First-principles data

When interstitial N in monoclinic ZrO2 (P21/c) (charge +2, spin 1/2, about C1 symmetry, nucleus: Zr with 7 O at 2.02 to 2.26 Å and 1 N at 2.61 Å, 2.61 Å from the atom with the most spin) is calculated with DD-PBE0 on HSE06 geometries (remark: the isotropic part is numerically unsure by about 3 MHz; the isotropic part lacks core polarization), the ⁹¹Zr Fermi contact term A_iso is -9.28 MHz.